## In3GaAl2Sb6 (P-4m2, #115), (001)-plane biaxial strain: +2%, cell clamped out of plane
PBEsol results
average nearest-neighbor distance: 2.750 angstrom
smallest first-neighbour distance of antimony: 2.717 angstrom
maximum first-shell bond length around antimony: 2.840 angstrom

## zirconium disulfide (P-3m1, #164)
vdW-DF-cx results
second-order elastic constant C33: 45.28 GPa
second-order elastic constant C44: 14.87 GPa

## BaCd4La (F-43m, #216)
PBEsol results
DOS within ~0.2 eV of E_F: 0.685 states/eV per atom

## Ta2TiMoS8 (Pmm2, #25)
PBE+D3(BJ) results
DOS within ~0.4 eV of E_F: 0.589 states/eV per atom

## aluminum sulfide (P-3m1, #164), constrained to the Al2Se3 lattice
LDA results
calculated E_g (direct): 1.381 eV
experiment: unstrained Al2S3 (P61): band gap 4.1 eV

## Ge2Si (P-3m1)
r²SCAN results
calculated E_g (direct): 0.986 eV

## PbNi3SnS2 (R-3m, #166)
SevenNet-l3i5 (machine-learned potential) results
remark: without LO-TO splitting
highest-frequency Γ mode without LO–TO splitting: 370 cm-1

## CuGaAsBr (I212121, #24), applied [100]–[010] shear of +3.38%
HSE06 results
calculated E_g (direct): 1.089 eV